Simulation summary

Within r²SCAN, a (111) slab of L12 Ti3Al (Pm-3m, cubic) (Ti3Al-terminated, with Ti3Al beneath) is found to have a vertical relaxation of surface titanium (negative towards the centre of the slab) of -0.07 Å and a vertical relaxation of surface aluminum (negative towards the centre of the slab) of 0.06 Å. Within r²SCAN, the (010) surface of VCoB3 (Cmcm) (ending in Co over B) is found to have a vertical relaxation of surface cobalt (negative towards the centre of the slab) of -0.08 Å.